Calculated properties

Q: What does Hartree-Fock give for NaSbSe₂ [R3̄m, No. 166] ((112̄0) plane strained biaxially by +1.5%, remaining dimensions unchanged) (remark: without LO-TO splitting)?
A: The top zone-centre optical mode is 201 cm⁻¹.

Task: estimate the PET-OMAD-S (machine-learned potential) result for ordered Mg₀.₅Zn₀.₅Se [I4̄2d, No. 122] (remark: without LO-TO splitting).
Answer: top zone-centre optical mode 286 cm⁻¹